Computed values

According to PBEsol, the Σ67 (337)[1-10] symmetric tilt grain boundary in diamond-cubic C (remark: not checked against measurements; a lower structure may exist) has a grain boundary formation energy of 3.178 J/m^2.